DFT results

Q: What does DFT-HSE06 give for an Al vacancy with added H near the interface of amorphous Al2O3 on amorphous InGaZnO4 (1.8 Å into the amorphous Al2O3 from interface 1) (remark: one site in one model; includes a wider rearrangement of the stack; the passivant doesn't stay bonded at the defect; its depth differs with its charge; not checked against measurements)?
A: The hydrogen binding energy (positive when bound, relative to the free atom) for a midgap Fermi level in amorphous InGaZnO4 is 5.15 eV.

Task: estimate the DFT-HSE06 result for an O vacancy with added H near the HfO2/Ge(001) interface (0.4 Å into amorphous HfO2 from interface 1, the upper Ge(001) face against HfO2) (remark: one site in one model; a nearby site is lower; a lower state of another sort isn't counted; includes a wider rearrangement of the stack; a lower structure may be missing; a broken-symmetry spin state; not checked against measurements).
Answer: binding energy of H relative to a free H atom (positive if bound), charge state +2 before and after binding 3.90 eV

Task: estimate the DFT-HSE06 result for N_Si + H near the SiO2/Si(001) interface (model 2) (depth in Si = 3.1 Å, relative to interface 1) (remark: one site in one model; not checked against measurements).
Answer: binding energy of H relative to a free H atom (positive if bound), charge state 0 before and after binding 3.13 eV, BE relative to gas-phase atomic H (EF − EV = 0 in Si, positive = favorable binding) 2.95 eV, E_bind (isolated H atom reference, EF = EV + Eg/2 of Si, > 0 if bound) 3.13 eV and BE relative to gas-phase atomic H (EC − EF = 0 in Si, positive = favorable binding) 2.90 eV

Q: What does DFT-HSE06 give for P on Si's site with added H near the interface of Si4O5N2 on Si(001) (7.7 Å into the Si from interface 1) (remark: one site in one model; not checked against measurements)?
A: The E_bind (isolated H atom reference, EF = EV + Eg/2 of Si, > 0 if bound) is 1.19 eV and the BE relative to gas-phase atomic H (EC − EF = 0 in Si, positive = favorable binding) is 1.76 eV.

Task: estimate the HISS result for an O dangling bond (backed by one Si) with added H near the interface of amorphous SiO2 on monolayer MoS2 (0.5 Å from interface 1 on the amorphous SiO2 side) (remark: one site in one model; a lower structure may be missing; the same calculation in HSE06 missed its lab check).
Answer: binding energy (positive if bound) relative to a free H atom, Fermi level at the CBM of monolayer MoS2 3.97 eV

Q: What does DFT-HSE06 give for Si on Ga's site with added H near the interface of Si3N4 on the polar faces of Al0.25Ga0.75N (depth 3.2 Å in Al0.25Ga0.75N from interface 1 between metal-polar (0001) Al0.25Ga0.75N and Si3N4) (remark: one site in one model; not checked against measurements)?
A: The binding energy of H relative to a free H atom (positive if bound), charge state 0 before and after binding is 1.64 eV and the energy cost of removing the bound H as a free atom with EF at the conduction band edge of Al0.25Ga0.75N is 1.64 eV.

Q: What does HISS give for V_O+H near the SiO2/Si0.75Ge0.25(001) interface, with the Si0.75Ge0.25 strained to Si (1.8 Å from interface 1 on the amorphous SiO2 side) (remark: one site in one model; its depth differs with its charge; not checked against measurements)?
A: The binding energy of H relative to a free H atom (positive if bound), charge state 0 before and after binding is 1.81 eV, the energy gain on capture of a neutral H atom from vacuum (Fermi level at the centre of the Si0.75Ge0.25 gap, positive if exothermic) is 1.81 eV and the energy cost of removing the bound H as a free atom with EF at the conduction band edge of Si0.75Ge0.25 is 1.86 eV.

Q: What does HISS give for substitutional C at the O site with added H near the interface between amorphous Al2O3 and bixbyite In2O3(001) (in bixbyite In2O3, 2.5 Å from interface 1) (remark: one site in one model; includes a wider rearrangement of the stack; not checked against measurements)?
A: The binding energy of H relative to a free H atom (positive if bound), charge state +2 before and after binding is 1.20 eV and the Eb vs. free H atom (EF = Ec of bixbyite In2O3, > 0 if bound) is 2.62 eV.